Simulation summary

1. cesium calcium bromide (Cs₂CaBr₄) (space group I4/mmm): HSEsol net magnetization 0.00 μB/atom